Computed values

When the reaction N-H* + MoCp2H2 → N-MoH(C5H5)2* + H2 (MoCp2H2 = bis(cyclopentadienyl)dihydridomolybdenum) on AlN(0001) slab in which three of every four top aluminum atoms carry NH2 and the fourth carries NH3 (1.00 nm² cell, gas at 10 Pa) is calculated with transition-state theory on optB88-vdW//r²SCAN+rVV10 (remark: r2SCAN+rVV10 missed its lab check on sticking probabilities; a higher saddle may lie on the way; an upper limit; the polar slab has an unscreened field; with estimated vibrations), the log10 of the surface reaction rate constant relative to the adsorbed state, k in s⁻¹, T = 250 °C is -20.0.

We ran RPBE//rev-vdW-DF2 on atomic Cl adsorbed on Rh(111) precovered with 7.9 CO per nm² (1.01 nm² cell) (remark: the same calculation in rev-vdW-DF2 missed its lab check on clean surfaces) and found that its adsorption energy ΔE_ads (exothermic negative) is -2.20 eV and its change in adsorbate binding energy from the clean surface (positive = weakened, negative = strengthened) is 0.75 eV.

We ran DFT (r2SCAN) on the 11 O atoms (those within 4 Å of the defect) at interstitial H (charge -1; as H on metal; nearest metals In at 1.8 Å, In at 2.1 Å, Zn at 2.2 Å, Zn at 2.8 Å and Ga at 3.0 Å) in amorphous phase of In-Ga-Zn-O with 4:1:1 cation stoichiometry (remark: not checked against measurements; a learned potential made the glass; the structure isn't a minimum in HSE06; usually not the lowest form at this charge; without the cell's charged background, about 0.2 eV higher per unit of positive charge) and found that its mean initial-state O 1s core-level shift (CLS) in binding energy vs. the same atoms without the defect is -0.07 eV.

We ran LAK on r²SCAN geometries on an O atom (neighbours Ga at 1.83 Å (which has 4 O), In at 2.20 Å (6 O), In at 2.27 Å (6 O); H at 2.10 Å; 2.1 Å from the defect) at interstitial H (charge 0; as H on metal; nearest metals In at 2.3 Å, Ga at 2.3 Å, In at 2.4 Å, Ga at 2.4 Å and Ga at 2.9 Å) in amorphous phase of In-Ga-Zn-O with 2:2:1 cation stoichiometry (remark: a learned potential made the glass; this form is never the stable one in HSE06) and found that its site-projected s spin magnetisation (PAW sphere) is 0.008 electrons and its on-site p spin magnetisation within the PAW radius is 0.119 electrons.

We ran DFT-PBEsol on monoclinic P21/c ZrO2 with 6.25% cation-site In doping and 1.56% of O sites vacant for charge compensation (clamped to the polar phase's (001) plane at 0% biaxial strain, in its own lowest orientation, one quasi-random Zr30In2O63 cell) (remark: not checked against measurements) and found that its orientationally averaged static dielectric constant, clamped cell is 20.3, its clamped out-of-plane static dielectric constant with the long axis normal to the film and the 2-fold axis in-plane is 16.9, its average high-frequency dielectric constant ε∞ is 5.27, its smallest principal value of εr^S (static) is 16.7, its intermediate principal value of the clamped static dielectric tensor is 21.8 and its ε_max^S (static, largest principal value) is 22.5.

We ran HSE06-D3(BJ)//r²SCAN+rVV10 with a ωB97M-V cluster correction on the reaction O-H* + SiH3(NiPr2) → O-SiH3* + HNiPr2 (first ligand exchange) on Si(100)-(2×1) fully terminated by H–Si–Si–OH dimers, all oriented the same way along the row (1.18 nm² cell) (remark: r2SCAN+rVV10 missed its lab check on barriers) and found that its activation energy from the adsorbed state is 0.37 eV, its ΔE‡ relative to separated reactants is -0.34 eV, its Ea,rev (from adsorbed products) is 0.87 eV and its overall ΔE‡ including the desorption step (greatest rise from any state to any that follows it) is 0.40 eV.

We ran HSE06 on r²SCAN geometries on an O atom (bonded to 2 In, 1 Ga and 1 Zn; to 1 In, 1 Ga and 2 Zn without the defect; 2.35 Å from the defect) at an O vacancy (charge +2; the missing O was bonded to 1 In and 3 Zn; nearest metals Zn at 2.0 Å, In at 2.2 Å, Zn at 2.4 Å, Zn at 2.7 Å and Zn at 3.3 Å) in non-crystalline InGaZnO4 (remark: such values missed their lab check; a learned potential made the glass; includes a lasting rearrangement of the glass) and found that its ¹⁷O NMR quadrupolar coupling parameter C_Q is 2.69 MHz.

When ABC-type thermal ALD of Ir on Ir(111) (A = IrF6, B = HI, C = H2) (doses: 10 Pa for 2 s then 100 Pa for 10 s then 100 Pa for 10 s, with 5 s purges) is calculated with a mean-field microkinetic model on RPBE//rev-vdW-DF2 (worse than guessing on published processes) (remark: this model missed its lab check; no growth of Ir; that may be false, as this functional puts deposition too far uphill), the net growth per cycle of iridium at a deposition temperature of 100 °C is 0.00 atoms/nm², the net growth per cycle of iridium at a deposition temperature of 200 °C is 0.00 atoms/nm² and the net growth per cycle of iridium at a deposition temperature of 300 °C is 0.00 atoms/nm².

When H2S over fluorinated m-HfO2(001) (7.6 F_br per nm²) (coverage 0.95 per nm², intact) is calculated with r²SCAN+rVV10 (remark: one of several forms of this termination; the surface is metastable, as it has a lower form), the energy cost of deforming the surface to its adsorbed geometry is 0.19 eV, the deformation energy of the adsorbate is 0.01 eV, the interaction energy of adsorbate and substrate frozen in their adsorbed geometries is -1.13 eV, the ΔEc,nl on adsorption (nonlocal dispersion term) is -0.20 eV, the change in zero-point energy upon adsorption is 0.09 eV and the highest harmonic ν̃ of the adsorbate is 2678 1/cm.

When interstitial C at the asymmetric 52.2° grain boundary (3 -4 0)/(2 -11 10) (Σ75) in bcc W (site ranked 122 of 135 from the most stable by a learned potential, 0.66 solute atoms per nm²) is calculated with DFT (r2SCAN), the shortest C-W contact is 1.95 Å, the Bader partial charge on the C solute is -1.73 e and the atomic volume of the C solute (Voronoi) is 9.3 Å^3.

We ran r²SCAN + Boltzmann transport with electron-phonon scattering on NiAs-type PtSb [P63/mmc] (remark: this method missed its lab check) and found that its a-axis phonon-limited resistivity at 295 K is 16.9 micro-ohm cm, its ρph along the c axis at 295 K is 20.8 micro-ohm cm, its electron-phonon resistivity ρe-ph at 295 K (inverse of the orientationally averaged conductivity) is 18.1 micro-ohm cm and its electron mean free path λ at 295 K, from the ρλ product and the phonon-limited resistivity is 5.98 nm.

We ran r²SCAN+rVV10 on TiO2:Si (rutile, 1 Si_Ti in 8 f.u.) ((110) film at 0% biaxial strain, space group C2/m) (remark: not checked against measurements; for one orientation of the dopants) and found that its effective CN of Si atoms is 5.9, its maximum Si displacement from the ideal position is 0.00 Å and its maximum O displacement from the ideal position is 0.16 Å.

When the Co interstitial in α-Al2O3 (net spin 1 μB at charge 0 and 0 μB at charge -1) is calculated with HISS + one-dimensional multiphonon theory with HSE06 coupling (remark: one charge is never the lowest (negative U); a lower electronic state was found; one vibration describes it poorly; depends on where the coupling is taken; such values missed their lab check badly, and real capture can be far faster), the direct multiphonon electron capture cross-section at room temperature, charge state 0 is 3.5e-20 cm².

We ran CCSD(T)//ωB97X-D3(BJ) on dissociative electron ionisation of an isolated BHCl molecule giving neutral BCl, H⁺ and 2 outgoing electrons (remark: not checked against measurements) and found that its reaction threshold energy from thermochemistry at 0 K is 16.17 eV.

We ran hybrid DFT (HSE06) on Ti-site Al in antiferrodistortive SrTiO3 (charge 0, spin 1/2, about C1 symmetry) (remark: this charge is never the stable one; some of the distortion may be the host's own) and found that its summed spin population Σρ(Al) is -0.01 electrons, its summed spin population Σρ(O) is 1.06 electrons, its summed spin population Σρ(Sr) is -0.01 electrons and its summed spin population Σρ(Ti) is -0.04 electrons.

We ran r²SCAN-D4/SMD//B3LYP-D4 on hydrolytic cleavage of the germanium–silicon bond of the SiGe model compound Ge(SiH3)2F-SiH3 by H2O in an aqueous medium (3 further explicit waters, in pure water, associative path) (remark: this method missed its lab check; no saddle was found, so a constrained structure stands in for it) and found that its Gibbs free energy of the first transition state (Ge-O bond formation) relative to the separated reactants at 25 °C is 34.9 kJ mol⁻¹.